strontium hafnium oxide (SrHfO₃) (space group Pnma, No. 62) | r2SCAN | BTE-calculated LTC along the a axis at 600 K using r2SCAN 2.47 W/m·K | r2SCAN lattice thermal conductivity κ_L in the b direction at 600 K from the phonon Boltzmann equation 2.50 W/m·K | κ_L,c(600 K) from DFT (r2SCAN) + phonon BTE 2.45 W/m·K | phonon mean free path at which the normalized cumulative κ_L reaches 0.5 (BTE with r2SCAN, T = 600 K) 5.9 nm | direction-averaged phonon thermal conductivity of the isotopically pure crystal at 600 K from the Boltzmann transport equation with r2SCAN 2.48 W/m·K | τ_4ph⁻¹/τ_tot⁻¹ for heat-carrying modes (r2SCAN-BTE, T = 600 K) 18.0 %
silver magnesium aluminum telluride (AgMg₂AlTe₄) (space group I4̄2m, No. 121) | HSEsol | low-frequency dielectric constant 8.0